r2SCAN+D3(BJ) run on S5 Se3 V1 W3 (space group P3m1), neutral Se vacancy (site 3 of 3), 36-atom cell finished: average DOS within approximately ±0.4 eV of the Fermi level = 0.102 states/eV per atom, electron spin polarization in an energy window around EF = -42.27 %, total magnetization of the cell = 2.904 μ_B, maximum local spin moment = 0.971 μ_B
GGA-PBEsol run on C2 Hf1 Ta1 (space group R-3m), Ti substituting for Hf, 1 in 7 finished: average DOS within approximately ±0.4 eV of the Fermi level = 0.273 states/eV per atom
revTPSS run on Cu2 Yb1 (space group P63/mmc) (remark: doubtful: the average over energy may be far from the value at the Fermi level itself, and can even change the other way) finished: average DOS within approximately ±0.4 eV of the Fermi level = 0.494 states/eV per atom
HSE run on V6Cr5Al (space group C2/m), Mn substituting for V (next to 1 Al, 7 Cr and 6 V), 1 in 12 finished: average DOS within approximately ±0.4 eV of the Fermi level = 0.541 states/eV per atom
WC run on La1 P1 Pd1 (space group P63/mmc), Ba substituting for La, 1 in 8 (remark: doubtful) finished: average DOS within approximately ±0.4 eV of the Fermi level = 0.240 states/eV per atom
GGA-PBEsol run on As3 Bi4 (space group R-3m), neutral interstitial As, 28-atom cell finished: average DOS within approximately ±0.4 eV of the Fermi level = 0.490 states/eV per atom
DFT-LDA run on S6 Sn2 Ti1 (space group P-31m) (remark: doubtful: the average over energy may be far from the value at the Fermi level itself, and can even change the other way) finished: average DOS within approximately ±0.4 eV of the Fermi level = 0.288 states/eV per atom
r²SCAN run on Au1 Mg4 Sn1 (space group R-3m), Ga substituting for Mg (10-fold site), 1 in 16 finished: average DOS within approximately ±0.4 eV of the Fermi level = 0.354 states/eV per atom
HISS run on As3Se2 (space group R-3m), Pb substituting for As (3-fold site), 1 in 21 finished: average DOS within approximately ±0.4 eV of the Fermi level = 0.227 states/eV per atom
r2SCAN+D3(BJ) run on Ag1 Pd5 (space group P4/mmm), neutral interstitial O, 54-atom cell finished: average DOS within approximately ±0.4 eV of the Fermi level = 1.314 states/eV per atom
r²SCAN run on Hf2ZrC2 (space group R-3m) finished: average DOS within approximately ±0.4 eV of the Fermi level = 0.458 states/eV per atom
GGA-PBEsol run on In3 O4 (space group I41/amd), Sn substituting for In (4-fold site), 1 in 12 finished: average DOS within approximately ±0.4 eV of the Fermi level = 0.129 states/eV per atom
HSE run on B1 Pt2 (space group P63/mmc), Fe substituting for Pt, 1 in 16 finished: average DOS within approximately ±0.4 eV of the Fermi level = 0.383 states/eV per atom, electron spin polarization in an energy window around EF = -7.03 %, total magnetization of the cell = 3.535 μ_B, maximum local spin moment = 3.138 μ_B
GGA-PBEsol run on Au1 Co2 S4 (space group I41/amd), neutral Co vacancy, 28-atom cell finished: average DOS within approximately ±0.4 eV of the Fermi level = 0.536 states/eV per atom
r2SCAN+rVV10 run on WPt6Cu (space group P4/mmm), Co substituting for Pt (next to 4 Cu and 8 Pt), 1 in 24 finished: average DOS within approximately ±0.4 eV of the Fermi level = 0.604 states/eV per atom, electron spin polarization in an energy window around EF = -5.71 %, total magnetization of the cell = 2.744 μ_B, maximum local spin moment = 2.269 μ_B
MN15-L run on Mg1 Pd4 Si3 Sr2 (space group P-4m2), Pb substituting for Si (4-fold site), 1 in 12 finished: average DOS within approximately ±0.4 eV of the Fermi level = 0.490 states/eV per atom
HSE run on Cu1 Hf1 P2 (space group P4/nmm), Zn substituting for Cu, 1 in 8 finished: average DOS within approximately ±0.4 eV of the Fermi level = 0.244 states/eV per atom
HSEsol run on Ir3 Ni7 (space group C2/m) finished: average DOS within approximately ±0.4 eV of the Fermi level = 0.902 states/eV per atom
r²SCAN run on Al1 C2 W1 (space group P3m1), B substituting for C (next to 1 Al and 3 W), 1 in 18 finished: average DOS within approximately ±0.4 eV of the Fermi level = 0.335 states/eV per atom
DFT-LDA run on Ga1 Ge1 Pt1 (space group F-43m), Cu substituting for Pt, 1 in 8 finished: average DOS within approximately ±0.4 eV of the Fermi level = 0.303 states/eV per atom
HSE run on C2 N3 Ti2 W3 (space group P3m1), neutral W vacancy (site 2 of 3), 40-atom cell finished: average DOS within approximately ±0.4 eV of the Fermi level = 0.173 states/eV per atom, electron spin polarization in an energy window around EF = -19.88 %, maximum local spin moment = 0.512 μ_B
HISS run on Ca1 Ga2 Rh3 (space group P6/mmm), Zn substituting for Ga, 1 in 12 finished: average DOS within approximately ±0.4 eV of the Fermi level = 0.350 states/eV per atom
BEEF-vdW run on Nb3 Te4 (space group P63/m), Se substituting for Te (6-fold site), 1 in 16 finished: average DOS within approximately ±0.4 eV of the Fermi level = 0.452 states/eV per atom
GGA-PBEsol run on Fe1 Hf5 Sb2 (space group C2/c) finished: average DOS within approximately ±0.4 eV of the Fermi level = 0.984 states/eV per atom